First-principles data

r²SCAN run on Ba3RhZn2 [Pnma] finished: density = 5.21 g/cm³, energy above competing phases = 28 meV/atom, cohesive energy = 2.69 eV/atom, states at Fermi level = 0.77 per eV per atom
r²SCAN run on TlAg(SeO4)2 [C2/m], (001) surface (remark: perhaps lowered by a distortion) finished: surface energy = 0.32 J/m²
r²SCAN run on cubic Ru2CrSn [Fm-3m] finished: volume = 14.8 Å³ per atom
r²SCAN run on cubic La3GeN [Pm-3m] finished: width of the hyperbolic range of photon energy = 0.00 eV, chroma C* = 9, lightness L* = 74, redness a* = -8, yellowness b* = 4, least plasma energy over polarisations = 4.40 eV
r²SCAN, from the optical spectrum run on Sc2Ti2N3 [C2/m] finished: plasma energy of the free electrons = 2.65 eV
revTPSS run on cubic Ta3Al [Pm-3n] finished: volume = 17.1 Å³ per atom
PBE0 run on corundum-type Rh2O3 finished: computed band gap = 3.33 eV [expt.: band gap = 1.4 eV (I)]
r²SCAN, for the best-conducting or the mean polarisation run on cubic Cr3TiN4 [Pm-3m] (remark: above a zero of ε1 at 1.24 eV that is too damped to count) finished: energy of the lowest plasmon for the best-conducting or the mean polarisation = 11.90 eV